Calculated properties

Formula  Symmetry  System  Method  Remark  Result
Ni<sub>3</sub>AuSi<sub>6</sub>  No. 166  r2SCAN structure  DFT-PBEsol  -  ballistic-limit conductance per cross-sectional area, current crossing the (0001) plane 0.241 ×10¹⁵ S/m²; ballistic-limit conductance per cross-sectional area, current crossing the (10-10) plane 0.535 ×10¹⁵ S/m²; ballistic-limit conductance per cross-sectional area, current crossing the (11-20) plane 0.512 ×10¹⁵ S/m²; ballistic-limit conductance per cross-sectional area, current crossing the (10-11) plane 0.533 ×10¹⁵ S/m²
La3Te4  I-43d  r2SCAN structure  LAK  without dispersion, so weakly bound layers or chains may lie too far apart  ballistic-limit conductance per cross-sectional area, current crossing the (001) plane 0.250 ×10¹⁵ S/m²; ballistic-limit conductance per cross-sectional area, current crossing the (110) plane 0.253 ×10¹⁵ S/m²; ballistic-limit conductance per cross-sectional area, current crossing the (111) plane 0.264 ×10¹⁵ S/m²
MnP-type RhSb  -  r2SCAN structure, axes b < a < c  LAK  -  ballistic-limit conductance per cross-sectional area, current crossing the (111) plane 0.380 ×10¹⁵ S/m²
Rh<sub>5</sub>B<sub>4</sub>  No. 194  r2SCAN structure  DFT-HSE06  -  ballistic-limit conductance per cross-sectional area, current crossing the (0001) plane 0.474 ×10¹⁵ S/m²; ballistic-limit conductance per cross-sectional area, current crossing the (10-10) plane 0.452 ×10¹⁵ S/m²; ballistic-limit conductance per cross-sectional area, current crossing the (11-20) plane 0.460 ×10¹⁵ S/m²; ballistic-limit conductance per cross-sectional area, current crossing the (10-11) plane 0.454 ×10¹⁵ S/m²
ScPdGe  P-62m  r2SCAN structure  DFT-HSE06  -  ballistic-limit conductance per cross-sectional area, current crossing the (0001) plane 0.599 ×10¹⁵ S/m²; ballistic-limit conductance per cross-sectional area, current crossing the (10-10) plane 0.427 ×10¹⁵ S/m²; ballistic-limit conductance per cross-sectional area, current crossing the (11-20) plane 0.428 ×10¹⁵ S/m²; ballistic-limit conductance per cross-sectional area, current crossing the (10-11) plane 0.594 ×10¹⁵ S/m²
Pd<sub>2</sub>Tl  No. 62  r2SCAN structure, axes b < a < c  DFT-r2SCAN  -  ballistic-limit conductance per cross-sectional area, current crossing the (001) plane 0.610 ×10¹⁵ S/m²; ballistic-limit conductance per cross-sectional area, current crossing the (100) plane 0.332 ×10¹⁵ S/m²; ballistic-limit conductance per cross-sectional area, current crossing the (010) plane 0.527 ×10¹⁵ S/m²; ballistic-limit conductance per cross-sectional area, current crossing the (110) plane 0.473 ×10¹⁵ S/m²; ballistic-limit conductance per cross-sectional area, current crossing the (101) plane 0.438 ×10¹⁵ S/m²; ballistic-limit conductance per cross-sectional area, current crossing the (011) plane 0.589 ×10¹⁵ S/m²
NbIr  Pmma  -  r2SCAN+SOC  not checked against measurements; the lattice has imaginary phonons at 295 K in one or more functionals  ballistic-limit conductance per cross-sectional area, current crossing the (111) plane 0.969 ×10¹⁵ S/m²; direction-averaged specific Sharvin conductance 0.862 ×10¹⁵ S/m²
TaMo<sub>2</sub>B<sub>2</sub>  No. 127  r2SCAN structure  LAK  -  ballistic-limit conductance per cross-sectional area, current crossing the (001) plane 0.695 ×10¹⁵ S/m²; ballistic-limit conductance per cross-sectional area, current crossing the (100) plane 0.723 ×10¹⁵ S/m²; ballistic-limit conductance per cross-sectional area, current crossing the (110) plane 0.691 ×10¹⁵ S/m²; ballistic-limit conductance per cross-sectional area, current crossing the (101) plane 0.713 ×10¹⁵ S/m²; ballistic-limit conductance per cross-sectional area, current crossing the (111) plane 0.721 ×10¹⁵ S/m²